Simulation summary

GaSb (gallium antimonide) [F-43m, No. 216], (001)[110] shear loading, all other σ_ij = 0 / RPBE (remark: the same calculation in r2SCAN missed its lab check) / theoretical shear strength at the first true-stress peak 6.24 GPa
MoSi2 [I4/mmm], Mg on Mo's site / PBEsol on r2SCAN geometries (remark: not checked against measurements; may not be converged with the cell's size) / defect formation energy of dissolved Mg, chemical potentials fixed by bulk Mg and bulk Mo 3.41 eV
MgO [Fm-3m], Li on Mg's site next to a vacancy of Mg, charge 0, spin 1/2, about C2v symmetry, nucleus: O with 1 O at 1.33 Å, 1 Li at 2.07 Å and 2 Mg at 2.32 Å, with the most spin, mean of 2 alike / r2SCAN on HSE06 geometries (remark: the sign means little, as η is near 1) / ¹⁷O quadrupole coupling constant 15.0 MHz
clean Nb(110) surface after uptake of 13.0 Br atoms/nm², cell area 0.92 nm² / r2SCAN+rVV10 (remark: a rebuilt layer, which a real surface needn't reach) / no. of broken back bonds (whole cell) 6
missing O atom near the interface of amorphous La2O3 with amorphous SiO2, in a-La2O3 4.9 Å from interface 2, at a site bound to 4 La, Fermi energy at the a-La2O3 valence-band edge, against the isolated O2 molecule / hybrid DFT (HSE06) (remark: one site in one model; the defect moves or rebonds away from this site; a lower structure may be missing; not checked against measurements) / E^f (q = +2) -1.71 eV
RuCl4/RuAl(110) with mixed Al/Ru termination / detailed balance with unit sticking on optB88-vdW//rev-vdW-DF2 (remark: the same calculation in rev-vdW-DF2 missed its lab check on binding energies) / log10 of the desorption rate constant in s⁻¹ at 200 °C -43.0 / log10 of the desorption rate constant in s⁻¹ at 300 °C -32.4 / log10 of the desorption rate constant in s⁻¹ at 400 °C -24.9
beta-silicon nitride [P63/m, No. 176], C interstitial, q = -2 / hybrid DFT (HSE06) / on-site spring constant k_min of carbon in the most compliant direction 22.8 eV/Å² / middle eigenvalue of the on-site force-constant matrix of C 36.3 eV/Å² / largest eigenvalue of the on-site force-constant matrix of C 39.0 eV/Å²
Si-Si scission of SiH2(NH2)-SiH3 by HF, aqueous phase, Si-rich SiN_x cluster model, extra explicit waters: 3, etchant: 1 M, mechanism: associative, path: alternative to the lowest found / PBE0-D3(BJ)/SMD//B3LYP-D4 (remark: this method missed its lab check; rough, as a constrained structure stands in for a saddle) / ΔG‡(25 °C, largest rise from reactants or any earlier minimum) 104.2 kJ/mol
intermediate of the aqueous Si(OH)3-OSi(OSiH3)3 + OH⁻ reaction (Si–O cleavage, SiO2 cluster model), 3 further explicit waters, etchant at 1 mol/L, associative path; at this point: adduct / ωB97M-V/SMD//B3LYP-D4 / Wiberg bond order between the central Si and the leaving O 0.52 / q_IAO(central Si) 1.86 e / IAO partial charge of the leaving oxygen atom -1.02 e
threefold-coordinated Ga atom with one dangling bond and three N neighbours, near the interface between Si3N4 and the polar faces of Al0.25Ga0.75N, 0.6 Å into the Al0.25Ga0.75N from interface 1, the metal face, (0001), of Al0.25Ga0.75N against Si3N4, total charge 0, reaction: Ga-H → bare Ga + H on a nearby anion / DFT (r2SCAN) (remark: one path at one site in one model; the products have a lower arrangement; not checked against measurements) / ΔE_rxn 1.71 eV
reaction AlH3(N(CH3)3)* → AlH2(N(CH3)3)* + H* on Al-terminated Al3Ta(110) precovered with 17.9 Ta per nm², A = 1.4 nm² / harmonic transition-state theory on RPBE//rev-vdW-DF2 (remark: a bond is so stretched that an adsorbate may be little more than its pieces; an adsorbed state may be short-lived; it may split as it lands; no saddle, as the path falls straight to the products; may be too fast, as any rise to the separated fragments isn't counted) / log10 of the forward rate constant in s⁻¹ at 200 °C 12.1 / log10 of the forward rate constant in s⁻¹ at 300 °C 12.3 / log10 of the forward rate constant in s⁻¹ at 400 °C 12.4
As on Ga's site with added H near the interface of Al2O3 on cation-terminated In0.5Ga0.5As(001), interface 1 (cation-terminated upper (001) face of In0.5Ga0.5As under Al2O3), 0.6 Å into In0.5Ga0.5As / HISS (remark: one site in one model; the passivant doesn't stay bonded at the defect; not checked against measurements) / energy released on binding a free H atom, with the defect in charge state +2 both before and after 1.55 eV / energy released on binding a free H atom, with the defect in charge state 0 both before and after 2.04 eV / energy released on binding a free H atom when E_F lies at the top of the In0.5Ga0.5As valence band 2.07 eV
wurtzite gallium nitride [P63mc, No. 186], pair made of substitutional In on the Ga site and substitutional Mn on the Ga site, charge +2, spin 1, about C1 symmetry, nucleus: Ga with 4 N at 1.92 to 2.03 Å, 3.19 Å from the atom with the most spin / hybrid DFT (HSE06) (remark: the isotropic part lacks core polarization) / isotropic hyperfine parameter a(⁶⁹Ga) 25.2 MHz / ⁶⁹Ga anisotropic hyperfine parameter b (A∥ = a + 2b) 1.75 MHz
amorphous Ga-Zn oxide (Ga:Zn = 1:5), 14 O atoms (those within 4 Å of the defect) at an O vacancy holding one H (charge +1; as H on metal; the missing O was bonded to 1 Ga and 3 Zn; nearest metals Ga at 1.8 Å, Zn at 2.1 Å, Zn at 2.6 Å, Zn at 2.8 Å and Ga at 3.2 Å) / DFT (r2SCAN) (remark: not checked against measurements; a learned potential made the glass; without the cell's charged background, about 0.2 eV higher per unit of positive charge) / mean O 1s ΔBE (initial state, same atoms, defective minus defect-free) 0.16 eV
LiNbO3-type lithium tantalate, substitutional Bi on the Li site, using elemental reference phases for the atomic chemical potentials / hybrid DFT (HSE06) (remark: not checked against measurements) / defect formation energy with E_F halfway between the VBM and CBM 3.03 eV / defect charge state q (E_F at midgap) 2 e / formation energy at the VBM for charge state +4 -5.94 eV / formation energy at the VBM for charge state +2 -2.40 eV
a regular Ge-Ge bond with added 2 H near the interface of nitrided GeO2 on Ge(001), 1.1 Å into the Ge from interface 2 / TASK (remark: one site in one model; one charge is only metastable; the same calculation in HSE06 missed its lab check) / trap energy E_T − E_V for the +1/0 transition, referenced to the Ge valence band -0.43 eV
Y2Si2O7 glass, one Ar atom, at one cell's bottleneck, in a ring of 4 Y, 2 Si and 6 O atoms, centred 1.83 Å from the nearest atom of the undisturbed glass, closest contact Ar to O 2.56 Å / transition-state theory on r2SCAN+rVV10 (remark: not checked against measurements; a learned potential made the glass; bonds of the glass change; one of the path's saddles is unconfirmed, so the barrier may be too low; uncertain by an order of magnitude or more; a real film may be far more permeable) / decimal logarithm of the permeability P (mol m⁻¹ s⁻¹ Pa⁻¹) of that simulation cell in the dilute-gas limit at 25 °C -78.0 / decimal logarithm of the permeability P (mol m⁻¹ s⁻¹ Pa⁻¹) of that simulation cell in the dilute-gas limit at 200 °C -54.4 / decimal logarithm of the permeability P (mol m⁻¹ s⁻¹ Pa⁻¹) of that simulation cell in the dilute-gas limit at 400 °C -42.5 / decimal logarithm of the permeability P (mol m⁻¹ s⁻¹ Pa⁻¹) of that simulation cell in the dilute-gas limit at 900 °C -30.4
amorphous multicomponent oxide with In, Ga and Zn cations in a mole ratio of 1:2:1, metal with a share of the trapped electrons at an O vacancy holding one H (charge -1; with two electrons trapped on metals) / DFT (r2SCAN) (remark: such values missed their lab check, which had only other elements; a learned potential made the glass; some sites may ionize in a larger cell; some sites aren't minima in HSE06; some sites include a lasting rearrangement of the glass; most sites are probably less stable than at charge +1) / unsigned ¹¹⁵In QCC (C_Q), avg. of 22 In sites 311 MHz / ¹¹⁵In C_Q magnitude (min. of 22 In sites) 108 MHz / ¹¹⁵In C_Q magnitude (max. of 22 In sites) 486 MHz / ¹¹⁵In C_Q magnitude std. dev. (1σ, 22 In sites) 84 MHz / unsigned ¹¹⁵In QCC (C_Q), avg. of the 3 sites with In–O CN of 3 279 MHz / unsigned ¹¹⁵In QCC (C_Q), avg. of the 13 sites with In–O CN of 4 343 MHz
[Sn(C2O4)2(H2O)2] (solvent: water), octahedral, singlet, ligand bound by 4 carboxyl O; ligand, in any protonation state: oxalate / B3LYP-D4/C-PCM with no outer waters / length of the shortest bond between Sn and a carboxyl O of the ligand 2.055 Å / d_max(Sn–O_carboxyl) 2.070 Å / Sn–O(water) bond distance 2.149 Å
antipolar Pbca-Hf0.5Zr0.5O2 with 6.25% of the host cations replaced by lithium and 4.69% of the oxygen sites left vacant to compensate, zero pressure, one Hf15Zr15Li2O61 SQS / DFT (r2SCAN) (remark: not checked against measurements; the polar phase is strongly distorted) / energy relative to the polar orthorhombic Pca2_1 phase -4.2 meV per formula unit
TaSi2 (tantalum disilicide) [P6222, No. 180], self-supporting film (orientation (0001), thickness 0.87 nm), 4-layer slab at 300 K, current in the [10-10] direction / PBEsol on rescaled r2SCAN geometries (remark: not checked against measurements) / ballistic electrical conductance per unit width with a rigid -0.2 eV shift of the Fermi level 6.33 G₀/nm / ballistic electrical conductance per unit width with a rigid -0.1 eV shift of the Fermi level 6.24 G₀/nm / ballistic electrical conductance per unit width with a rigid +0.1 eV shift of the Fermi level 6.57 G₀/nm / ballistic electrical conductance per unit width with a rigid +0.2 eV shift of the Fermi level 6.22 G₀/nm
quartz-type germania, H interstitial, spin state with total moment 1 μB for defect charge 0 and 0 μB for defect charge -1 / HISS (remark: one charge is never the lowest (negative U); this method missed its lab check) / acceptor ionization energy (0/-1) 5.22 eV / trap depth E_c − E_t (0/-1) 1.69 eV
clean platinum (111) surface, ordered monolayer of the sulfonic acid C8H18O3S (R-SO3H → RSO3* + ½ H2, R = octyl), packing density 4.28 molecules/nm², 2 per supercell / BEEF-vdW on rev-vdW-DF2 geometries (remark: this kind of calculation missed its lab check; such changes were mostly too negative; includes a rearrangement of the surface) / coating-induced work function change -1.32 eV
hydroxylated α-Al2O3(0001), with 15.3 bridging OH per nm², C atom (bonded to 3 H and O; one of 4 alike) of intact adsorbed Zr(OMe)4, coverage 0.73 per nm² / PBEsol ΔSCF on r2SCAN+rVV10 geometries (remark: not checked against measurements) / core-level C 1s binding-energy shift (relative to C bonded to 3 H and O in gaseous Zr(OMe)4) -1.76 eV